Calculated properties

C14H18Br2At2N2 (P-1), at 4.5 GPa by GGA-PBEsol (remark: doubtful) => direction-averaged hole mass m_h (harmonic mean) 1.187 m_e
K2NaYCl6 (R-3), +3% (0001) biaxial strain, out-of-plane dimension fixed by LDA => calculated VBM–CBM gap 4.9 eV
AgSb2F12 (P-1), +1.6% biaxial strain in the (001) plane by GAM => calculated VBM–CBM gap 0.0 eV
Fe3Co2PdNi6 (Pmm2) by HSE12s (remark: doubtful: the cell isn't fully relaxed) => calculated VBM–CBM gap 0.0 eV